* tetragonal MgNb2O6 (P4_2/mnm), (110) slab, outermost layer 2 O, subsurface O, from the bulk band edges: DFT-HSE06 ionization potential 8.3 eV